Simulation summary

| formula | symmetry | system | method | result |
|---|---|---|---|---|
| GePb3C3Sn | Cm | - | DFT-PBEsol | volume 20.4 Å³ per atom |
| AlGaP2 | Cm | neutral vacant Al site (site 3 of 3), relative to the pure elements, supercell of 36 atoms | DFT-r2SCAN | formation energy 5.37 eV |
| Ga2InAsSb2 | P3m1 | - | DFT (LDA) | density of states within about 0.4 eV of the Fermi level 0.088 states/eV per atom |
| β-LiAsSe2(0 1 0) | - | 10.8 Å thin film | DFT-PBEsol | mean distance to the nearest neighbour 2.454 Å; distance between the film's outermost nuclei 8.352 Å; shortest distance between two atoms 2.328 Å |